According to PBEsol, CrNbN$_{2}$ in P4/mmm (uniaxial [100] strain of -1.5%) has a magnetic moment of 0.58 μB/atom.

According to PET-MAD-S 1.6 (machine-learned potential), AlGa$_{2}$BP$_{4}$ in Pm (biaxial ε$_{∥}$ = -3%, (001) plane) has a volume of 17.2 Å³/atom.